- tetragonal ordered Zn0.5Cd0.5S (P-4m2, tetragonal): WC (remark: doubtful: it includes the strain energy of another functional's geometry) energy of mixing from ZnS and CdS in the F-43m structure 15.80 meV/atom
- cubic ordered Zn0.75Cd0.25S (P-43m, cubic): WC (remark: doubtful: it includes the strain energy of another functional's geometry) energy of mixing from ZnS and CdS in the F-43m structure 14.91 meV/atom